First-principles data

1. Y$_2$CoInGa (Cm): PBEsol mean Ga–neighbor distance (3 nearest neighbors) 2.635 Å, mean In–neighbor distance (3 nearest neighbors) 2.745 Å
2. Tl$_3$In$_3$Ga$_2$C$_6$ (Pm): r2SCAN mean Ga–neighbor distance (3 nearest neighbors) 2.120 Å, mean Tl–neighbor distance (3 nearest neighbors) 2.323 Å
3. Ba$_3$Ga$_2$GeSi (C2/c): r2SCAN mean Ga–neighbor distance (3 nearest neighbors) 2.530 Å